First-principles data

With r2SCAN, we obtain for ScPtGaSi in Cmc2_1, #36 a ħω_p (intraband, unscreened) of 3.76 eV, a smallest principal Drude plasma energy ħω_p of 3.67 eV, a lowest plasmon energy of 17.16 eV, an opaque-surface solar absorptance α_sol of 47 %, a visible light transmittance of a 10 nm film of 21 % and a spectral extent of optical hyperbolicity of 0.00 eV. Calculations on Zr6RhTe2 in P-62m, #189 with r2SCAN yield a Zr 4d projected DOS at the Fermi level (states/eV per Zr atom) of 0.77, a Rh 4d projected DOS at the Fermi level (states/eV per Rh atom) of 0.25, a Te 5s projected DOS at the Fermi level (states/eV per Te atom) of 0.009 and a Te 5p projected DOS at the Fermi level (states/eV per Te atom) of 0.040.